First-principles data

Calculations on monoclinic YSc3Al4Sn4 in Cm with DFT (r2SCAN) yield a lowest q = 0 optical phonon frequency ν_opt (minus sign if imaginary) of 73.32 cm^-1.

Calculations on tetragonal BaFeRhP2 in I-4m2 with AM05 yield a lowest q = 0 optical phonon frequency ν_opt (minus sign if imaginary) of 93.91 cm^-1.

Calculations on rhombohedral In5N2PAs2 in R3m (under biaxial strain of +2.4% in the (0001) plane, other dimensions fixed) with DFT (r2SCAN) yield a lowest q = 0 optical phonon frequency ν_opt (minus sign if imaginary) of 35.20 cm^-1.

Calculations on AgZn2 in P-3m1 with PET-OMat-S (machine-learned potential) yield a lowest q = 0 optical phonon frequency ν_opt (minus sign if imaginary) of 65.02 cm^-1.